* KCuSc₂S₄ (P2₁/m): r²SCAN volumetric mass density 3.22 g/cm³, energy of cohesion 4.82 eV atom⁻¹
* KCoO₂ (P4/nmm): r2SCAN+U volumetric mass density 3.78 g/cm³, energy above the lowest-energy combination of other phases -36 meV/atom; vs experimental value: density = 3.65 g/cm³ (tetragonal, powder, directly measured, not X-ray density)
* EuCuP (P63/mmc): r²SCAN volumetric mass density 7.03 g/cm³, energy above the lowest-energy combination of other phases -106 meV/atom, energy of cohesion 4.18 eV atom⁻¹, density of states at the Fermi level 0.42 per eV per atom
* Mg₂Zr₅N₈ (Immm): r²SCAN volumetric mass density 4.88 g/cm³, energy above the lowest-energy combination of other phases 107 meV/atom, energy of cohesion 6.27 eV atom⁻¹
* BiAsO₄ (I4₁/amd): r2SCAN+D4 volumetric mass density 6.82 g/cm³; vs experimental value: BiAsO4 (rooseveltite, monazite type, P21/c): density = 7.21 g/cm³ (from X-ray cell)
* monoclinic ScOF: r²SCAN volumetric mass density 3.87 g/cm³, energy above the lowest-energy combination of other phases -28 meV/atom, energy of cohesion 6.66 eV atom⁻¹
* NbO₂Br (Ama2): r²SCAN volumetric mass density 4.71 g/cm³, energy above the lowest-energy combination of other phases -9 meV/atom, energy of cohesion 5.71 eV atom⁻¹
* Y₂Os (I4/mcm): GGA-PBE volumetric mass density 8.29 g/cm³, energy above the lowest-energy combination of other phases 44 meV/atom, energy of cohesion 5.80 eV atom⁻¹, density of states at the Fermi level 0.73 per eV per atom
* SnSiS₃ (C2/c): r2SCAN+rVV10 volumetric mass density 3.46 g/cm³, energy of cohesion 4.05 eV atom⁻¹
* LiMgI₃ (P3̄1m): r2SCAN+rVV10 volumetric mass density 4.04 g/cm³, energy above the lowest-energy combination of other phases 69 meV/atom, energy of cohesion 2.77 eV atom⁻¹
* Tl2AgTaTe4 (I-42m): r2SCAN+rVV10 volumetric mass density 7.93 g/cm³, energy above the lowest-energy combination of other phases 27 meV/atom, energy of cohesion 3.58 eV atom⁻¹
* TbThAl₄ (P6/mmm): r²SCAN volumetric mass density 6.29 g/cm³, energy above the lowest-energy combination of other phases 33 meV/atom, density of states at the Fermi level 0.31 per eV per atom
* La₃Ge₂N₆ (I4/mmm): r²SCAN volumetric mass density 6.95 g/cm³, energy above the lowest-energy combination of other phases 171 meV/atom, energy of cohesion 5.23 eV atom⁻¹, density of states at the Fermi level 0.23 per eV per atom
* BaNiO₂ (Cmcm): r²SCAN volumetric mass density 6.04 g/cm³, energy above the lowest-energy combination of other phases -80 meV/atom, energy of cohesion 5.16 eV atom⁻¹
* LiLa₂MnO₆ (R3̄): r2SCAN+U volumetric mass density 6.33 g/cm³, energy above the lowest-energy combination of other phases 52 meV/atom, density of states at the Fermi level 0.51 per eV per atom
* Cs₃Cu₃Nb₂Te₈ (C2/c): r2SCAN+rVV10 volumetric mass density 5.42 g/cm³, energy above the lowest-energy combination of other phases 3 meV/atom, energy of cohesion 3.72 eV atom⁻¹
* Pt₈Si₃ (I4/mcm): r²SCAN volumetric mass density 16.76 g/cm³, energy of cohesion 5.96 eV atom⁻¹, density of states at the Fermi level 0.067 per eV per atom
* RhIr6Al (Fm-3m): r²SCAN volumetric mass density 18.96 g/cm³, energy above the lowest-energy combination of other phases 52 meV/atom, energy of cohesion 6.71 eV atom⁻¹, density of states at the Fermi level 0.68 per eV per atom
* LuRu2P2 (I4/mmm): r²SCAN volumetric mass density 9.63 g/cm³, energy above the lowest-energy combination of other phases -11 meV/atom, energy of cohesion 5.81 eV atom⁻¹, density of states at the Fermi level 0.35 per eV per atom
* Ti₂WAl₂C₄ (P6₃/mmc): r²SCAN volumetric mass density 6.50 g/cm³, energy above the lowest-energy combination of other phases 107 meV/atom, energy of cohesion 6.56 eV atom⁻¹, density of states at the Fermi level 0.12 per eV per atom
* BaGa₂GeSe₆ (P1): r2SCAN+rVV10 volumetric mass density 5.15 g/cm³, energy above the lowest-energy combination of other phases -6 meV/atom, energy of cohesion 3.84 eV atom⁻¹; vs experimental value: BaGa2GeSe6 (trigonal, R3): density = 5.201 g/cm³ (X-ray density)
* LaPt₂B (P6₂22): r²SCAN volumetric mass density 12.63 g/cm³, energy above the lowest-energy combination of other phases -14 meV/atom, energy of cohesion 6.38 eV atom⁻¹, density of states at the Fermi level 0.26 per eV per atom
* CeZrRe4 (P63mc): GGA-PBE volumetric mass density 14.67 g/cm³, energy of cohesion 7.14 eV atom⁻¹, density of states at the Fermi level 1.27 per eV per atom
* NaCl-type ScC: GGA-PBE volumetric mass density 3.69 g/cm³, energy above the lowest-energy combination of other phases 310 meV/atom, energy of cohesion 6.14 eV atom⁻¹, density of states at the Fermi level 0.71 per eV per atom; vs experimental value: density = 3.59 g/cm³